compound; space group; system; functional; lowest optical phonon at the zone centre (negative if imaginary) [cm⁻¹]
delafossite AgInO2; R-3m, No. 166; -1% uniaxial strain along [11-20]; PBEsol; 82.25
Cd4 Mg1 Se2 Te3; R3m, No. 160; at 2 GPa; PET-OMat-S (machine-learned potential); 18.49